Within PBEsol, HfZrTiNi4As3P (Pm) (biaxial ε∥ = +1%, (001) plane) (remark: doubtful: the average over energy may be far from the value at the Fermi level itself, and can even change the other way) is found to have a density of states within about 0.4 eV of the Fermi level of 0.416 states/eV per atom.

Within PBEsol, La4CuO7 (C2/m) (+1.6% [100] uniaxial strain, lateral dimensions fixed) is found to have a density of states within about 0.4 eV of the Fermi level of 0.065 states/eV per atom, an energy relative to the unstrained cell of 2.322 meV/atom and a uniaxial stress, positive in tension of 3.385 GPa.